DFT results

DD-PBE0 run on low-density amorphous InGaZnO4 (mass density 4.75 g/cm³) containing an O_i defect, local structure when q = 0: peroxide unit, one O bound to Ga/Ga at 1.90/1.95 Å, the other to Zn/In at 2.07/2.33 Å (remark: a learned potential made the glass; not checked against measurements, and a related check on crystals missed; one site in one model) finished: trap depth E_c − E_t (2-/0) = 1.70 eV, trap level E_t − E_v (2-/0) = 2.57 eV
r2SCAN on r2SCAN+rVV10 geometries run on free-standing cubic (P-43m) HfO2(111) slab with 5 cation layers, 2 × (O → 2 F) per face per cell, cell area 44 Å² (remark: not checked against measurements; the film left that phase as it relaxed, and what it became depends on the search; the bare film was held to its symmetry) finished: reaction energy relative to the bare film per O replaced by 2 F, consuming HF and releasing H2O (negative if favorable) = -2.478 eV
r2SCAN+rVV10 run on α-cristobalite SiO2(101) with 4.9 single silanols per nm², C atom (in C9H23HfN2O; bonded to H, O and 2 C) of the adsorbed product of the step O-Hf(NEtMe)3* + iPrOH → O-Hf(NEtMe)2(OiPr)* + HNEtMe (earlier: Hf(NEtMe)4 binds at O-H and loses NEtMe as HNEtMe), coverage 0.61 per nm² (remark: the product may have lower forms) finished: carbon–hydrogen bond length = 1.10 Å, carbon–oxygen bond length = 1.43 Å, carbon–carbon bond length = 1.52 Å, perpendicular height above the outermost heavy atom of the adsorbate-free substrate = 2.0 Å
r2SCAN+rVV10 on rescaled PBEsol geometries run on ruthenium(01-19) surface (P63/mmc), miscut from (0001), without reconstruction (remark: not checked against measurements) finished: surface energy = 3.46 J/m^2
optB88-vdW//r2SCAN+rVV10 run on clean molybdenum (110) surface, reaction MoOF4 → MoOF3* + F*, cell footprint 1.12 nm² (remark: not checked against measurements) finished: ΔE_r for forming the adsorbed products from the non-interacting reactants, with the surface annealed = -4.32 eV
r2SCAN on r2SCAN+rVV10 geometries run on adsorbate-free Si(100) with buckled Si-Si dimers in a p(2×2) arrangement, C atom (bonded to 3 H and N) of intact adsorbed HNEtMe, adsorbed at an areal density of 0.85/nm² finished: ground-state Bader charge of C = 0.29 e, net Bader charge of the core-ionized carbon atom, core-hole charge included = -0.81 e, number of electrons gained by the adsorbate on core-hole formation from Bader analysis, which overestimates the charge transfer = 0.21